Simulation summary

1. rearranged hexagonal La$_2$O$_3$(0001) surface, hydroxylated with OH groups, with 0.8 Br/nm² substituted one-for-one for OH, 1.20 nm² surface cell: r2SCAN+rVV10 (remark: from a provisional projection) arithmetic mean of the Br-La ICOHP over added Br atoms bonded to 3 La -1.57 eV, ICOBI_avg (Br–La) for added Br with 3 Br–La bonds 0.27